Calculated properties

| compound | symmetry | case | method | remark | result |
|---|---|---|---|---|---|
| In₃SbSe₆ | C2/m | - | DD-r²SCANH with spin-orbit coupling | - | excess of the least direct gap over the band gap by DD-r2SCANH 0.21 eV |
| Pb2Ti3O8 | P21/m | - | r²SCANh | without LO-TO splitting | highest zone-center phonon 938 cm-1 |
| Nb₂BC | Cmcm | - | PBEsol | - | phonon-limited resistivity at 300 K along the best direction 21.75 μΩ cm; ratio of the highest to the lowest resistivity by direction 1.24; phonon-limited resistivity at 77 K by Ziman's formula 2.41 μΩ cm; rise of the phonon-limited resistivity with temperature at 300 K 0.427 % per K; Drude lifetime of the electrons at 300 K 9.1 fs; plasma energy in PBEsol 4.74 eV |
| Ga2VO4 | Imma | - | r²SCAN+U | without scattering by electrons or spins | lattice thermal conductivity along a at 300 K by the Boltzmann equation in r2SCAN+U 22.84 W/(m K); lattice thermal conductivity along b at 300 K by the Boltzmann equation in r2SCAN+U 22.97 W/(m K); lattice thermal conductivity along c at 300 K by the Boltzmann equation in r2SCAN+U 25.62 W/(m K); lattice thermal conductivity in its best direction at 300 K by the Boltzmann equation in r2SCAN+U 25.62 W/(m K); mean lattice thermal conductivity with one isotope of each element at 300 K by the Boltzmann equation in r2SCAN+U 24.02 W/(m K) |
| BaPdPtSb₂ | P4/nmm | - | r2SCAN | - | formation energy -0.91 eV/atom |
| Cd₂TeSe | P-4m2 | gap: G0W0, wavelength: 589, thickness: 500 | r²SCAN with spin-orbit coupling, by independent particles and with the shift to G0W0's gap | - | spread of the onset of absorption between polarisations with spin-orbit coupling 0.06 eV; absorption coefficient at 589 nm with spin-orbit coupling 4.30 per μm; limiting solar efficiency of a film 500 nm thick with spin-orbit coupling 30.1 %; electronic permittivity by independent particles with spin-orbit coupling 6.53 |
| InS | Fm-3m | - | r²SCAN+rVV10 | - | magnetic moment 0.00 μB/atom |
| CaAgF₄ | I4/mcm | - | r2SCAN | - | formation energy -2.80 eV/atom |
| byströmite (MgSb₂O₆) | - | (100) slab | r2SCAN | - | surface energy 1.47 J/m2 |
| ScNi2Ge | P63/mmc | - | r2SCAN | - | volume 14.1 Å³/atom |
| Bi6MoO12 | R-3 | - | r²SCANh, of the electrons alone, at long wavelengths | - | birefringence 0.007; refractive index 2.453 |
| ScHf₂Sb | I-4 | - | r2SCAN | - | bulk modulus 99 GPa |
| GdTa₃O₉ | P2₁/m | temperature: 300 | r²SCAN+U | without scattering by spins | lattice thermal conductivity in its best direction at 300 K by the Boltzmann equation in r2SCAN+U 8.42 W/(m K); mean lattice thermal conductivity with one isotope of each element at 300 K by the Boltzmann equation in r2SCAN+U 6.83 W/(m K); lattice thermal conductivity along a at 300 K by the Boltzmann equation in r2SCAN+U 6.33 W/(m K); lattice thermal conductivity along b at 300 K by the Boltzmann equation in r2SCAN+U 8.42 W/(m K); lattice thermal conductivity along c at 300 K by the Boltzmann equation in r2SCAN+U 5.85 W/(m K) |
| Sc3RuB7 | Cmcm | - | r2SCAN | - | shear modulus 186 GPa; Young's modulus 428 GPa |
| SmAuGe | P63mc | - | r2SCAN | - | volume 21.9 Å³/atom |
| Y₅Mg₄Ru₄ | I4/m | - | r2SCAN | - | phonon-limited resistivity at 300 K along the best direction in r2SCAN, with any correction for spin-orbit coupling 30.61 μΩ cm |
| MgGaAlSe4 | I-4 | - | r²SCAN+rVV10 | - | formation energy -1.04 eV/atom |
| NbMoB3 | Cmcm | - | r2SCAN | - | bulk modulus 307 GPa |
| K₂SnO₃ | Pnma | - | r²SCAN+rVV10 | - | magnetic moment 0.00 μB/atom |
| Zr4C3O | Cmmm | - | phonons alone in PBEsol, at 300 K | - | mean free path of electrons at 300 K 9.8 nm |
| MgCr2Se4 | C2/m | wavelength: 193 | HSE06 with independent particles | - | absorption coefficient at 193 nm on HSE06's bands 99.22 per μm; electronic permittivity by independent particles on HSE06's bands 8.40 |
| Sr₅Tl₃ | I4/mcm | - | r²SCAN, intrinsic part, bands filled at 300 K | without its moments | spin Hall conductivity in r2SCAN with the spin along its own flow 184 ħ/e S/cm; spin Hall conductivity in r2SCAN 420 ħ/e S/cm |
| NiV₂O₆ | C2/c | (110) slab | r²SCAN+U | - | surface energy 0.40 J/m2 |
| LiGaGe₂O₆ | C2/c | - | r²SCAN+U | - | bulk modulus 108 GPa |